DFT results

Nb5Se4 in #87 was studied in DFT (r2SCAN), where its E_form equals -0.80 eV per atom.
Mg2HgZnS4 in #121 was studied in DFT (r2SCAN), where its E_form equals -1.12 eV per atom.
Within DFT (r2SCAN), Ba3MgTa2O9 in P63/mmc is found to have an E_form of -3.28 eV per atom.
Within DFT (r2SCAN), VNi4Ge in #12 is found to have an E_form of -0.23 eV per atom.
Fe3Ge in #221 was studied in DFT (r2SCAN), where its E_form equals -0.08 eV per atom.
Sc2VAl3 in #166 was studied in DFT (PBEsol), where its E_form equals -0.37 eV per atom.
Tb5NiPb3 in P63/mcm was studied in DFT (r2SCAN), where its E_form equals -0.68 eV per atom.
Within r2SCANh, Ca8Ti15SiO40 in #8 is found to have an E_form of -3.39 eV per atom.
Within r2SCAN+rVV10, AgHg2BS4 in #31 is found to have an E_form of -0.28 eV per atom.
AgGaP2S6 in C2 was studied in r2SCAN+D4, where its E_form equals -0.40 eV per atom.
Within DFT (r2SCAN), Pr2H4Te in #166 is found to have an E_form of -0.97 eV per atom.
Ta2PtSe7 in C2/m was studied in r2SCAN+rVV10, where its E_form equals -0.72 eV per atom.